Simulation summary

compound	system	functional	remark	quadrupole coupling C_Q of ¹¹⁵In [MHz]	field-gradient asymmetry η
reduced-density amorphous InGaZnO4 (ρ = 5.24 g cm⁻³)	In atom (bonded to 5 O; 3.28 Å from the defect) at an O vacancy (charge 0; the missing O was bonded to 1 In, 1 Ga and 1 Zn; nearest metals Ga at 1.5 Å, Zn at 1.7 Å, In at 2.3 Å, Zn at 3.0 Å and Zn at 3.2 Å)	r2SCAN meta-GGA	such values missed their lab check, which had only other elements; a learned potential made the glass; the structure isn't a minimum in HSE06	-148	0.64